Calculated properties

According to LAK on r2SCAN geometries, an H atom (of a hydroxyl; nearest O at 1.042 and 1.48 Å; its O has Zn at 2.05 Å (which has 4 O), In at 2.10 Å (5 O), Zn at 2.10 Å (4 O)) at interstitial H (charge +1; as a hydroxyl; nearest metals Zn at 2.5 Å, In at 2.6 Å, Ga at 2.6 Å, Zn at 2.6 Å and Zn at 2.8 Å) in low-density amorphous structure of InGaZnO4 at 4.75 grams per cubic centimetre (remark: such values missed their lab check, which had only other elements; a learned potential made the glass; includes a lasting rearrangement of the glass) has a nuclear quadrupole coupling constant C_Q of ²H of 0.111 MHz and a η (EFG) of 0.19.